Simulation summary

r²SCAN gives an In atom (bonded to 5 O at 2.08 to 2.23 Å) in amorphous InGaZnO4 of low density (5.24 g/cm³) (defect-free, quenched sample 5) (remark: such values missed their lab check, which had only other elements; a learned potential made the glass) a ¹¹⁵In quadrupolar coupling constant C_Q of 158 MHz and an asymmetry parameter η of the electric field gradient tensor of 0.41.

a collision-limit estimate on PBE0-D3(BJ) predicts that the gas-phase reaction In(guan)3 → In(guan)2 + guan (guan: N,N'-diisopropyl-2-dimethylamidoguanidinato) (remark: not checked against measurements) has a log10 of an upper bound on the high-pressure rate constant in s⁻¹ at 200 °C of -12.1, a log10 of an upper bound on the high-pressure rate constant in s⁻¹ at 300 °C of -6.0 and a log10 of an upper bound on the high-pressure rate constant in s⁻¹ at 400 °C of -1.7.

ωB97M-V//ωB97X-D3(BJ) predicts that the gas-phase ion-pair formation e⁻ + AlH3(NEtMe2) → AlH2(NEtMe2)⁺ + H⁻ + e⁻ (remark: not checked against measurements) has a 0 K thermochemical threshold energy of 7.99 eV.

HSE06 on r2SCAN+rVV10 geometries gives monoclinic HfO<sub>2</sub> (P21/c) (clamped to the polar phase's (111) plane at -2% biaxial strain, in its own lowest orientation) (remark: not checked against measurements; the monoclinic phase is strongly distorted) an energy relative to the polar o-phase (Pca2_1) film of -23.6 meV per formula unit.

r2SCAN on HSE06 geometries gives H<sub>i</sub>-H<sub>i</sub> in h-BN (No. 194) (at the measured lattice, charge +1, spin 1/2, about Cs symmetry, nucleus: B with 3 N at 1.43 to 1.46 Å, 2.95 Å from the atom with the most spin, mean of 2 alike) (remark: this charge is never the stable one; in a test radical the isotropic part was over 25% off the all-electron value) a ¹¹B isotropic HFCC of -4.52 MHz and an axial part b of the boron-11 hyperfine tensor (where A∥ = a + 2b) of -0.87 MHz.

r2SCAN+rVV10 gives dried amorphous SiO<sub>2</sub> with strained, exposed Si sites, 1.4 free OH/nm² and adsorbed CF<sub>4</sub> (coverage 0.69 per nm², intact) (remark: one small patch, and a learned potential made the glass; the surface is metastable, as it has a lower form) a min. nonbonded d(F···Si), F in adsorbate, Si in surface of 3.38 Å and a largest change in C–F bond distance upon adsorption of 0.003 Å.

transition-state theory on rev-vdW-DF2//r2SCAN+rVV10 gives the reaction triazole → C2H2N3* + H* (by N-H scission; triazole = 1,2,4-triazole) on clean W(110) surface (1.13 nm² cell, gas at 10 Pa) (remark: this method missed its lab check on sticking probabilities; with estimated vibrations) a decadic logarithm of the rate coefficient in s⁻¹ for reaction out of the adsorbed state at 250 °C of 3.8.

r2SCAN+rVV10//rev-vdW-DF2 predicts that dissociation of adsorbed NH<sub>2</sub> into NH* and H* on Si-terminated CoSi<sub>2</sub>(111) (remark: the same calculation in rev-vdW-DF2 missed its lab check) has an activation barrier relative to the adsorbed reactant of 1.61 eV.

HSE06 on r2SCAN geometries gives interstitial H (charge 0; as H on metal; nearest metals Zn at 1.7 Å, Zn at 1.8 Å, Zn at 2.4 Å, Zn at 2.7 Å and Zn at 3.4 Å) in amorphous GaZnO_x (Ga/Zn = 1/5) (remark: not checked against measurements; a learned potential made the glass; the structure isn't a minimum in HSE06; this form is never the stable one in HSE06) a standard deviation of the full EPR spectrum due to In, Ga and H hyperfine splittings of 13.3 mT, a standard deviation σ of the entire In, Ga and H hyperfine pattern in ESR after removing the nucleus with the largest contribution of 0.1 mT and a participation ratio P of the spin distribution (~150-atom cell, whole cell = 1) of 0.047.

r2SCAN+rVV10 predicts that a three-layer WS<sub>2</sub>/MoS<sub>2</sub>/WS<sub>2</sub> vdW heterostack with stacking order AbA-BcB-CaC (lowest layer first) (sites lettered from the bottom, anions in capitals, strained to a common lattice) (remark: not checked against measurements) has a valence-band maximum (VBM) at Γ vs. vacuum above the slab of -5.538 eV, a projected weight of the highest-energy valence band state on layer 1 from the bottom of 17 %, a projected weight of the highest-energy valence band state on layer 2 from the bottom of 49 %, a projected weight of the highest-energy valence band state on layer 3 from the bottom of 34 %, an E<sub>CBM</sub> at K w.r.t. the vacuum above the top surface of -4.420 eV and a wavefunction weight on layer 1 from the bottom at the conduction band edge E<sub>c</sub> of 0.00 %.

DD-PBE0 + transition-state theory with r2SCAN prefactors gives a substitutional H on an O site in amorphous indium zinc oxide (In/Zn = 1/5) (mean over sites) (remark: a learned potential made the glass; not checked against measurements) a log10 k<sub>hop</sub>(100 °C) in s⁻¹, minimum-E<sub>a</sub> H migration between metal cations, defect charge +1 of -3.6, a log10 k<sub>hop</sub>(250 °C) in s⁻¹, minimum-E<sub>a</sub> H migration between metal cations, defect charge +1 of 1.2 and a log10 k<sub>hop</sub>(400 °C) in s⁻¹, minimum-E<sub>a</sub> H migration between metal cations, defect charge +1 of 3.9.

PBEsol gives the polar o-phase of Hf<sub>0.5</sub>Zr<sub>0.5</sub>O<sub>2</sub> (Pca2₁) ((101) film at -2% biaxial strain, one quasi-random Hf16Zr16O64 cell, single domain, axis 1 the long one and 3 along the polarization as counted from fluorite) (remark: not checked against measurements) a C11 of 418 GPa, a C22 of 379 GPa, a C33 of 378 GPa, a C23 of 134 GPa, a C13 of 132 GPa and a C12 of 180 GPa.

rev-vdW-DF2 gives a single F-for-Ni substitution 1.6 Å under the mixed Ni–Si termination of NiSi(010) (axes b < a < c, F relaxes off the site) (remark: metastable, as the impurity lies over 1 eV lower away from the site) a height h of F above the top atoms of the bare surface of -1.96 Å, a F off-centering distance of 1.00 Å, a minimum F–Si interatomic distance of 1.74 Å, a minimum F–Ni interatomic distance of 2.11 Å, a QTAIM charge of F of -0.91 e and a largest host-lattice atomic displacement u<sub>max</sub> of 0.35 Å.

r²SCAN gives an O atom (bonded to 2 In and 2 Zn; 3.93 Å from the defect) at interstitial H (charge -1; as H on metal; nearest metals In at 1.8 Å, Zn at 1.9 Å, In at 2.5 Å, In at 2.8 Å and Zn at 2.8 Å) in amorphous InZnO_x (In/Zn = 1/1) (remark: not checked against measurements; a learned potential made the glass; usually not the lowest form at this charge; without the cell's charged background, about 0.2 eV higher per unit of positive charge; with the core hole its sign may differ) an initial-state O 1s core-level binding energy shift relative to the O average in the defect-free film of 0.13 eV and a ΔE<sub>B</sub>(O 1s, initial state) with respect to the same site in the defect-free cell of 0.13 eV.

ωB97X-D3(BJ) gives the first-order saddle point on the gas-phase ligand-exchange pathway from SiF<sub>4</sub> + BH<sub>3</sub> to SiHF<sub>3</sub> + BH<sub>2</sub>F (singlet path) a r(B–F) for the bond being formed of 1.56 Å and a BO_Mayer(B–F) of the forming bond of 0.57.

r²SCAN predicts that an O atom (bonded to 3 Ga; 2.72 Å from the defect) at interstitial H (charge -1; as a hydroxyl; nearest metals Ga at 2.3 Å, Zn at 2.3 Å, In at 2.6 Å, Ga at 2.8 Å and Ga at 3.0 Å) in non-crystalline In–Ga–Zn oxide with [In]:[Ga]:[Zn] = 1:2:1 (remark: not checked against measurements; a learned potential made the glass; it may ionize in a larger cell; metals trap two of the electrons, and in HSE06 such forms are almost never as stable as charge +1; without the cell's charged background, about 0.2 eV higher per unit of positive charge; with the core hole its sign may differ) has an initial-state O 1s core-level binding energy shift relative to the O average in the defect-free film of 0.43 eV and a ΔE<sub>B</sub>(O 1s, initial state) with respect to the same site in the defect-free cell of 0.10 eV.